Computed values

[DFT-LDA] Pt3SSe5, neutral vacant Pt site (VPt) (next to 2 S and 4 Se) in a sheet, 27-atom cell: thickness excluding van der Waals radii = 2.733 angstrom, average outward movement of the atoms coordinating the defect site = -0.310 angstrom, maximum host-atom displacement = 2.141 angstrom
[WC] SnSiGeN4 (P2_1/m) (remark: doubtful: it includes the strain energy of another functional's geometry): E_f = -0.29 eV/atom